DFT results

Sn₃Ir₅Ru₃Ta₈Li₃Ge₅ (R3m, rhombohedral) was studied in r2SCAN (remark: with spin-orbit coupling), where its energy above competing phases equals 31 meV/atom.